Formula  System  Method  Remark  C_Q (e²qQ/h) of ²H [MHz]  EFG tensor asymmetry
amorphous InGaZnO4  H atom (neighbours Zn at 1.72 Å (which has 3 O), Zn at 1.82 Å (4 O); nearest O at 2.49 and 2.65 Å) at interstitial H (charge -1; as H on metal; nearest metals Zn at 1.7 Å, Zn at 1.8 Å, Ga at 3.0 Å, Ga at 3.0 Å and Zn at 3.2 Å)  LAK on r2SCAN geometries  such values missed their lab check, which had only other elements; a learned potential made the glass; usually not the lowest form at this charge  -0.033  0.85